Simulation summary

When La4NAsSb2 in P2/m, No. 10 is calculated with PET-OMAD-S (machine-learned potential), the lowest ω_opt(Γ) (< 0 if imaginary) is -160.9 cm^-1.
We ran PBEsol on CaMn2Bi2 in P21/m, No. 11 (remark: not the ground state) and found that its length of lattice vector a is 7.531 Å, its b-axis length is 4.058 Å, its c is 7.722 Å, its ρ_calc is 8.038 g/cm3, its average nearest-neighbor distance is 2.820 Å and its lattice parameter β (conventional cell) is 96.16 degrees.